{"compound": "Pt1 Ti1 Zr1", "space_group": "I4mm, tetragonal", "method": "r²SCAN", "resistivity ρ at 300 K [micro-ohm cm]": 26.5}
{"compound": "TiAlTa2C4", "space_group": "P2/m", "method": "HSE06", "ΔEf [eV atom⁻¹]": -0.57}
{"compound": "Al2 As1 Ga1 P2", "space_group": "I-4m2, tetragonal", "method": "mTASK", "hole effective mass (harmonic mean over directions) [m0]": 0.311}
{"compound": "Ba1 N2 Ti1", "space_group": "P4/nmm, tetragonal", "method": "GAM", "ΔEf [eV atom⁻¹]": -0.78}